1. CeOs2B2 in Fddd: r²SCAN density 12.07 g/cm3, energy relative to competing phases -59 meV/atom, cohesive energy E_c 7.05 eV/atom, electronic DOS g(E_F) 0.89 per eV per atom
2. tetragonal MgHgSn2P4 in I-4: r²SCAN density 4.83 g/cm3, energy relative to competing phases 36 meV/atom, cohesive energy E_c 2.99 eV/atom
3. orthorhombic Zr5Bi in Cmmm: r²SCAN density 7.89 g/cm3, energy relative to competing phases 54 meV/atom, cohesive energy E_c 5.28 eV/atom, electronic DOS g(E_F) 0.99 per eV per atom
4. tetragonal Mg2VO4 in I41/amd: r2SCAN+U density 3.76 g/cm3, energy relative to competing phases 43 meV/atom; vs expt.: Mg2VO4 (spinel, Fd-3m): density 3.66 g/cm³ (X-ray density)
5. rhombohedral Zn3Al2S6 in R3: r²SCAN density 3.22 g/cm3, energy relative to competing phases 25 meV/atom, cohesive energy E_c 3.76 eV/atom
6. monoclinic Ti2MoC2 in C2/m: r²SCAN density 6.06 g/cm3, energy relative to competing phases 126 meV/atom, cohesive energy E_c 6.70 eV/atom, electronic DOS g(E_F) 0.51 per eV per atom
7. ZnBe2Te3 in Cc: r2SCAN+rVV10 density 5.34 g/cm3, energy relative to competing phases 9 meV/atom, cohesive energy E_c 3.30 eV/atom
8. beta-manganese pyrovanadate in C2/m: r2SCAN+U density 3.84 g/cm3, energy relative to competing phases -16 meV/atom; vs expt.: density 3.8 g/cm³ (thortveitite type, X-ray)
9. tetragonal RbLiS in P4/nmm: r2SCAN+rVV10 density 2.99 g/cm3, energy relative to competing phases -43 meV/atom, cohesive energy E_c 3.25 eV/atom
10. Ba4GaSbO8 in Cmmm: r²SCAN density 6.52 g/cm3, energy relative to competing phases -26 meV/atom, cohesive energy E_c 5.16 eV/atom
11. monoclinic tetraphosphorus nonasulfide (P4S9) in P21/c: r2SCAN+rVV10 density 2.11 g/cm3, energy relative to competing phases 0 meV/atom, cohesive energy E_c 3.43 eV/atom; vs expt.: P4S9 (phase not stated): density 2.08 g/cm³
12. tetragonal Sr4Nb3O10 in I4/mmm: r²SCAN density 5.61 g/cm3, energy relative to competing phases 11 meV/atom, cohesive energy E_c 6.30 eV/atom, electronic DOS g(E_F) 0.24 per eV per atom
13. orthorhombic Rb2SiAs2 in Ibam: r²SCAN density 3.57 g/cm3, energy relative to competing phases -96 meV/atom, cohesive energy E_c 2.96 eV/atom
14. tetragonal HfSbTe in P4/nmm: r²SCAN density 9.42 g/cm3, cohesive energy E_c 4.25 eV/atom, electronic DOS g(E_F) 0.433 per eV per atom
15. orthorhombic manganese ferrite (MnFe2O4) in Imma: r2SCAN+U density 4.99 g/cm3, energy relative to competing phases 30 meV/atom; vs expt.: MnFe2O4 (spinel, Fd-3m): density 5 g/cm³ (293 K)
16. orthorhombic GdTiO3: r²SCAN density 7.16 g/cm3, energy relative to competing phases 2 meV/atom, cohesive energy E_c 6.94 eV/atom
17. orthorhombic NaInTe2 in Ibam, ISPIN = 1: r2SCAN+rVV10 density 5.27 g/cm3, cohesive energy E_c 2.93 eV/atom
18. FeO in P-1: r²SCAN density 6.20 g/cm3, energy relative to competing phases 179 meV/atom, cohesive energy E_c 5.01 eV/atom, electronic DOS g(E_F) 0.21 per eV per atom; vs expt.: FeO (Fm-3m): density 5900 kg/m³ (293 K), cohesive energy 4.83 eV per atom (heats of formation)
19. monoclinic Sc2Mn3Ir in C2/m: r²SCAN density 7.59 g/cm3, energy relative to competing phases -22 meV/atom, cohesive energy E_c 4.62 eV/atom, electronic DOS g(E_F) 0.74 per eV per atom
20. hexagonal Ni3InSn2 in P6/mmm: r²SCAN density 8.60 g/cm3, energy relative to competing phases -9 meV/atom, cohesive energy E_c 4.05 eV/atom, electronic DOS g(E_F) 0.33 per eV per atom
21. rock-salt tin selenide: r²SCAN density 6.03 g/cm3, cohesive energy E_c 3.30 eV/atom, electronic DOS g(E_F) 0.013 per eV per atom; vs expt.: SnSe (Pnma): cohesive energy 619 kJ/mol, or 3.21 eV per atom (heats of formation); SnSe (orthorhombic, Pnma): density 6.19 g/cm³
22. orthorhombic ScGeSe3 in Cmc21: r²SCAN density 4.73 g/cm3, energy relative to competing phases 108 meV/atom, cohesive energy E_c 4.12 eV/atom, electronic DOS g(E_F) 0.23 per eV per atom
23. orthorhombic LiOsIr2 in Imm2: r²SCAN density 17.71 g/cm3, energy relative to competing phases 143 meV/atom, cohesive energy E_c 6.01 eV/atom, electronic DOS g(E_F) 0.48 per eV per atom
24. tetragonal Sc2IrO6 in P42/mnm: r²SCAN density 5.98 g/cm3, energy relative to competing phases 47 meV/atom, cohesive energy E_c 6.00 eV/atom